First-principles data

Y8C3Te2 [P-1, #2] / r²SCAN / density of states at the Fermi level: 0.52 per eV per atom
Gd2SbI2 [P-3m1, #164] / r2SCAN+rVV10 / density of states at the Fermi level: 0.35 per eV per atom
CmIr2 [Fd-3m] / r²SCAN / density of states at the Fermi level: 0.45 per eV per atom
MgAu6Zn5 [Cmmm] / r²SCAN / density of states at the Fermi level: 0.23 per eV per atom
CaAu2Al [R-3m, #166] / r²SCAN / density of states at the Fermi level: 0.43 per eV per atom
SrCa2YAu4 [R-3m, #166] / r²SCAN / density of states at the Fermi level: 0.60 per eV per atom
LaZnAs2 [P4/nmm, #129] / r²SCAN / density of states at the Fermi level: 0.30 per eV per atom
YPdGe3 [P2/m, #10] / r²SCAN / density of states at the Fermi level: 0.26 per eV per atom
TiNiPt3 [C2/m, #12] / r²SCAN / density of states at the Fermi level: 0.75 per eV per atom
Cs3TlMn2Br9 [P-3m1, #164] / r2SCAN+U+rVV10 / density of states at the Fermi level: 0.15 per eV per atom
La2PtAl3 [P63/mmc, #194] / r²SCAN / density of states at the Fermi level: 0.63 per eV per atom
Ti3P-type Ta3Ge / r²SCAN / density of states at the Fermi level: 0.47 per eV per atom
AgCu2SnF8 [C2/m, #12] / r2SCAN+U / density of states at the Fermi level: 0.51 per eV per atom
La2Ag4Ga3Al [P-4m2, #115] / r²SCAN / density of states at the Fermi level: 0.60 per eV per atom
Ho4Co3Ga16 [P4/mmm, #123] / r²SCAN / density of states at the Fermi level: 0.16 per eV per atom
ZrTiPd2 [P21/m, #11] / r²SCAN / density of states at the Fermi level: 0.76 per eV per atom
Zr4FeZn [P4/mcc, #124] / r²SCAN / density of states at the Fermi level: 1.04 per eV per atom
CaLaCu2Ge4 [Amm2, #38] / r²SCAN / density of states at the Fermi level: 0.30 per eV per atom
Y2PtZn16 [R3m, #160] / r²SCAN / density of states at the Fermi level: 0.32 per eV per atom
CuAu2InTe4 [I-42m, #121] / r2SCAN+rVV10 / density of states at the Fermi level: 0.56 per eV per atom
Sr2Au4Ga3Si [P-4m2, #115] / r²SCAN / density of states at the Fermi level: 0.38 per eV per atom
TaPd3Au2 [Cmmm, #65] / r²SCAN / density of states at the Fermi level: 0.34 per eV per atom
Y4Sn2Ge [C2/m] / r²SCAN / density of states at the Fermi level: 0.48 per eV per atom
Ta2VRu [P4/mmm, #123] / r²SCAN / density of states at the Fermi level: 0.43 per eV per atom
Ag3TeSe2 [C2/m, #12] / r2SCAN+rVV10 / density of states at the Fermi level: 0.31 per eV per atom
ScRu2GaC [Cmcm] / r²SCAN / density of states at the Fermi level: 0.42 per eV per atom
Ba2PtGaAl2 [P4mm] / r²SCAN / density of states at the Fermi level: 0.41 per eV per atom
TmAu3 [Pmmn, #59] / r²SCAN / density of states at the Fermi level: 0.32 per eV per atom
Hf2ZrNi2AuZn3 [Amm2, #38] / r²SCAN / density of states at the Fermi level: 0.56 per eV per atom
Sr2Rh2ZnGa [Ibam, #72] / r²SCAN / density of states at the Fermi level: 0.35 per eV per atom
MnFeSi [P3m1, #156] / r²SCAN / density of states at the Fermi level: 0.32 per eV per atom
Ca5MgIn4 [P4/mmm, #123] / r²SCAN / density of states at the Fermi level: 0.48 per eV per atom